compound & symmetry & functional & result \\
\hline
tetragonal Rh$_2$Ni$_2$AsP & P4mm & r2SCAN & mean Bader charge on nickel atoms 0.14 e; mean Bader charge on rhodium atoms -0.01 e; mean Bader charge on arsenic atoms -0.08 e; mean Bader charge on phosphorus atoms -0.18 e \\
tetragonal BeHg$_3$Te$_4$ & I$\bar{4}$2m & r2SCAN+rVV10 & energy separation ΔE to the next valence band 0.00 eV \\
monoclinic YLiAs$_2$O$_7$ & C2 & HSE06 & calculated band-gap energy 5.82 eV \\
orthorhombic Ag$_2$RhMg$_2$ & Cmmm & r2SCAN & Mg–Rh nearest-neighbor distance 2.66 Å; Ag–Ag nearest-neighbor distance 2.78 Å \\
orthorhombic MgK$_2$S$_2$ & Ibam & r2SCAN+rVV10 shifted to the HSE06 gap & refractive index along the a axis at 589 nm 1.90; refractive index n along [010] at λ = 589 nm 1.88; refractive index for 589 nm light polarised parallel to the c-axis 1.91 \\
cubic PdNi$_4$Sc & F$\bar{4}$3m & r2SCAN & Ni–Ni nearest-neighbor distance 2.36 Å; Ni–Pd nearest-neighbor distance 2.78 Å; Sc–Ni nearest-neighbor distance 2.79 Å \\
rhombohedral PdMn$_2$N & R$\bar{3}$m & r2SCAN & magnetic moment per atom 0.00 μ_B/atom \\
cubic CdBa & Pm$\bar{3}$m & r2SCAN & imaginary dielectric function ε$_2$ (interband only) at 3 eV 3.4; imaginary dielectric function ε$_2$ (interband only) at 5 eV 2.1 \\